At the r2SCAN+rVV10 level, ZrN (100) surface, bare before adsorption, with 19.1 × 10¹⁴ S atoms/cm² adsorbed (0.84 nm² supercell) (remark: a rebuilt layer, which a real surface needn't reach; the slab may be too thin) shows a q_Zr from Bader analysis before modification, averaged over surface Zr that will bond to 1 added S of 1.91 e, an average Bader charge on surface Zr atoms with 1 added S, after surface modification of 2.33 e, an average backbond length to N before the modification for surface Zr bound to 1 of the added S (intact backbonds only) of 2.298 Å and a post-modification average Zr–N back-bond distance (unbroken bonds) at surface Zr sites with 1 added S of 2.235 Å.
According to r2SCAN+rVV10, initially bare Si(100), with buckled dimers (p(2×2)), after adsorbing 3.4 S per nm² (1.18 nm² cell) (remark: a rebuilt layer, which a real surface needn't reach) has a q_Si from Bader analysis before modification, averaged over surface Si that will bond to 2 added S of -0.01 e, an average Bader charge on surface Si atoms with 2 added S, after surface modification of 1.03 e, a mean Si–Si back-bond length before modification, for back bonds that stay intact, surface Si bonded to 2 of the added S of 2.359 Å and a mean interatomic distance along intact Si–Si back bonds in the modified surface, for surface Si binding 2 added S of 2.339 Å.
According to r2SCAN+rVV10, CoSi2(111) with Si–Co–Si trilayer termination and 3.6 I atoms nm⁻² adsorbed on the initially clean surface (1.10 nm² supercell) has a q_Co from Bader analysis before modification, averaged over surface Co that will bond to 1 added I of -1.02 e, an average Bader charge on surface Co atoms with 1 added I, after surface modification of -0.86 e, an average backbond length to Si before the modification for surface Co bound to 1 of the added I (intact backbonds only) of 2.287 Å and a post-modification average Co–Si back-bond distance (unbroken bonds) at surface Co sites with 1 added I of 2.320 Å.
At the r2SCAN+rVV10 level, Br/Pd(111) with 7.6 Br atoms nm⁻² adsorbed on the originally clean surface (0.79 nm² supercell) (remark: a rebuilt layer, which a real surface needn't reach; its electronic state is in doubt; r2SCAN+rVV10's magnetism here may be an artefact) shows a q_Pd from Bader analysis before modification, averaged over surface Pd that will bond to 1 added Br of -0.04 e, an average Bader charge on surface Pd atoms with 1 added Br, after surface modification of 0.10 e, a mean Pd–Pd back-bond length before modification, for back bonds that stay intact, surface Pd bonded to 1 of the added Br of 2.754 Å and a mean interatomic distance along intact Pd–Pd back bonds in the modified surface, for surface Pd binding 1 added Br of 2.762 Å.
At the r2SCAN+rVV10 level, β-phase Si3N4(10-10) with 4.5 NH2 and 4.5 NH per nm² and 3.0 HCl per nm² adsorbed on it (1.32 nm² supercell) shows a q_N from Bader analysis before modification, averaged over surface N that will bond to 1 added H of -1.78 e, an average Bader charge on surface N atoms with 1 added H, after surface modification of -1.68 e, an average backbond length to Si before the modification for surface N bound to 1 of the added H (intact backbonds only) of 1.721 Å and a post-modification average N–Si back-bond distance (unbroken bonds) at surface N sites with 1 added H of 1.819 Å.
According to r2SCAN+rVV10, AlN(0001) (0.75 ML OH and 0.25 ML H2O filling the Al top sites) + 8.0 HF adsorbed per nm² (1.00 nm² supercell) (remark: a rebuilt layer, which a real surface needn't reach; the polar slab has an unscreened field; the starting surface has a lower form) has a q_Al from Bader analysis before modification, averaged over surface Al that will bond to 1 added F of 2.52 e, an average Bader charge on surface Al atoms with 1 added F, after surface modification of 2.54 e, an average backbond length to N before the modification for surface Al bound to 1 of the added F (intact backbonds only) of 1.879 Å and a post-modification average Al–N back-bond distance (unbroken bonds) at surface Al sites with 1 added F of 1.892 Å.
At the r2SCAN+rVV10 level, initially clean rutile SnO2(110) with 2.3 adsorbed HF molecules per nm² (1.29 nm² supercell) (remark: sensitive to the slab's thickness) shows a q_Sn from Bader analysis before modification, averaged over surface Sn that will bond to 1 added F of 2.53 e, an average Bader charge on surface Sn atoms with 1 added F, after surface modification of 2.63 e, an average backbond length to O before the modification for surface Sn bound to 1 of the added F (intact backbonds only) of 2.035 Å and a post-modification average Sn–O back-bond distance (unbroken bonds) at surface Sn sites with 1 added F of 2.089 Å.
At the r2SCAN+rVV10 level, Br/Mo(211) with 16.5 Br atoms nm⁻² adsorbed on the originally clean surface (0.97 nm² supercell) (remark: a rebuilt layer, which a real surface needn't reach; r2SCAN+rVV10's magnetism here may be an artefact) shows a q_Mo from Bader analysis before modification, averaged over surface Mo that will bond to 2 added Br of -0.04 e, an average Bader charge on surface Mo atoms with 2 added Br, after surface modification of 0.27 e, a mean Mo–Mo back-bond length before modification, for back bonds that stay intact, surface Mo bonded to 2 of the added Br of 2.686 Å and a mean interatomic distance along intact Mo–Mo back bonds in the modified surface, for surface Mo binding 2 added Br of 2.706 Å.
According to r2SCAN+rVV10, bare tetragonal SrTiO3(001), TiO2-ended, after 7.4 O per nm² were each replaced by 2 Cl (1.21 nm² supercell) (remark: a rebuilt layer, which a real surface needn't reach) has a mean net Bader charge before modification, lifted surface Sr atoms bonded to 5 added Cl atoms of 1.62 e, an average Bader charge after modification on lifted surface Sr bonded to 5 added Cl of 1.66 e, an initial mean length of the Sr–O back bonds that survive modification, for surface Sr that ends up lifted and bonded to 5 added Cl of 2.691 Å and an average length of the remaining back bonds to O on the modified surface, for lifted surface Sr binding 5 added Cl of 2.597 Å.
At the r2SCAN+rVV10 level, initially clean rutile GeO2(110) with 0.9 adsorbed HBr molecules per nm² (1.07 nm² supercell) (remark: sensitive to the slab's thickness) shows a q_Ge from Bader analysis before modification, averaged over surface Ge that will bond to 1 added Br of 2.52 e, an average Bader charge on surface Ge atoms with 1 added Br, after surface modification of 2.40 e, an average backbond length to O before the modification for surface Ge bound to 1 of the added Br (intact backbonds only) of 1.852 Å and a post-modification average Ge–O back-bond distance (unbroken bonds) at surface Ge sites with 1 added Br of 1.920 Å.
According to r2SCAN+rVV10, initially unmodified, bare monoclinic WO3(001) in which 1.8 O per square nanometre have each given way to 2 F (1.08 nm² supercell) has a q_W from Bader analysis before modification, averaged over surface W that will bond to 1 added F of 3.12 e, an average Bader charge on surface W atoms with 1 added F, after surface modification of 3.23 e, an average backbond length to O before the modification for surface W bound to 1 of the added F (intact backbonds only) of 1.929 Å and a post-modification average W–O back-bond distance (unbroken bonds) at surface W sites with 1 added F of 1.916 Å.
At the r2SCAN+rVV10 level, Ge(110), with one H on each top Ge atom, after adsorbing 2.9 HCl per nm² (1.36 nm² cell) (remark: a rebuilt layer, which a real surface needn't reach) shows a mean net Bader charge before modification, lifted surface Ge atoms bonded to 2 added Cl atoms of 0.31 e, an average Bader charge after modification on lifted surface Ge bonded to 2 added Cl of 1.25 e, an avg. d(Ge–Ge) of intact backbonds before modification (lifted surface Ge bound to 2 added Cl) of 2.432 Å and a mean interatomic distance r(Ge–Ge) in the intact back bonds once the surface is modified, for a lifted surface Ge with 2 added Cl attached of 2.425 Å.